Simulation summary

*CH3OH → *CH2OH + *H on CH2CHCH2*-precovered Ir(211), 1.8 CH2CHCH2* nm⁻², surface cell area 1.09 nm²; harmonic transition-state theory on r2SCAN+rVV10//rev-vdW-DF2 (remark: the same calculation in rev-vdW-DF2 missed its lab check on clean surfaces' barriers); base-10 logarithm of the forward reaction rate constant in s⁻¹ at 200 °C 9.0; base-10 logarithm of the forward reaction rate constant in s⁻¹ at 300 °C 9.6; base-10 logarithm of the forward reaction rate constant in s⁻¹ at 400 °C 10.0; log10(k_rev/s⁻¹) at 300 °C, per site at unit coverages 1.5
Rh(CH2CHCH2)3* → Rh(CH2CHCH2)2(CH2CHCH)* + H* on Rh(111) precovered with 5.1 H/nm², surface cell area 1.57 nm²; harmonic transition-state theory on optB88-vdW//rev-vdW-DF2 (remark: the same calculation in rev-vdW-DF2 missed its lab check on clean surfaces' barriers; the barrier may be far too high, as the path may not begin at the reactant's lowest pose; the barrier may be too low, as DFT didn't follow the whole path; may be too fast, as any rise to the separated fragments isn't counted); base-10 logarithm of the forward reaction rate constant in s⁻¹ at 200 °C 3.0; base-10 logarithm of the forward reaction rate constant in s⁻¹ at 300 °C 4.9; base-10 logarithm of the forward reaction rate constant in s⁻¹ at 400 °C 6.2
reaction Ru(dmbd)(CO)3* → Ru(dmbd)(CO)2* + CO* on Ru(10-15) precovered with 11.8 H per nm², 1.69 nm² cell, dmbd: 2,3-dimethylbutadiene; harmonic transition-state theory on r2SCAN+rVV10//rev-vdW-DF2 (remark: the same calculation in rev-vdW-DF2 missed its lab check on clean surfaces' barriers; an adsorbed state may be short-lived; it may split as it lands; may be too fast, as any rise to the separated fragments isn't counted); base-10 logarithm of the forward reaction rate constant in s⁻¹ at 200 °C 9.7; base-10 logarithm of the forward reaction rate constant in s⁻¹ at 300 °C 10.1; base-10 logarithm of the forward reaction rate constant in s⁻¹ at 400 °C 10.4
*MoO2Cl2 → *MoOCl2 + *O on CH3*-precovered Mo(321), 7.2 CH3* nm⁻², surface cell area 1.11 nm²; harmonic transition-state theory on optB88-vdW//rev-vdW-DF2 (remark: the same calculation in rev-vdW-DF2 missed its lab check on clean surfaces' barriers; the layer rearranges into a higher form than its reference, and a lower one may exist; the saddle has no imaginary mode on a rigid slab; the search may have missed a lower arrangement of the layer; may be too fast, as any rise to the separated fragments isn't counted); base-10 logarithm of the forward reaction rate constant in s⁻¹ at 200 °C 9.1; base-10 logarithm of the forward reaction rate constant in s⁻¹ at 300 °C 9.8; base-10 logarithm of the forward reaction rate constant in s⁻¹ at 400 °C 10.2